Computed values

freestanding (001)-oriented HfO2 thin film 6 cation layers thick, cut from the ferroelectric orthorhombic Pca2_1 phase, polar axis c, 1×2 cell, with 1 × (F⁻ added on the positive face and O replaced by F on the negative face) per 52 Å² cell / LDA on r2SCAN+rVV10 geometries (remark: not checked against measurements; includes the effect of the field from its faces' net charge; rough, as the bare film leaves this phase) / formation energy per surface charge pair from the bare film and HF, with H2O as byproduct (negative values are favorable) -0.868 eV
isolated slab with 6 metal-atom layers built from bulk P42/nmc ZrO2 in the (110) orientation, indexed on a 3.6 × 3.6 × 5.2 Å cell, with 2 × (O replaced by NH) on each face per 26 Å² cell / r2SCAN on r2SCAN+rVV10 geometries (remark: not checked against measurements; the bare film is only metastable; it may have no barrier to the lower form; only metastable) / E_sub per O replaced by NH (referenced to the clean slab, NH3 consumed, H2O formed, negative if favored) 0.952 eV